[r2SCAN+rVV10] In5BiSe (P-1): density = 7.47 g/cm³, energy above competing phases = 30 meV/atom, cohesive energy = 2.81 eV/atom, states at Fermi level = 0.36 per eV per atom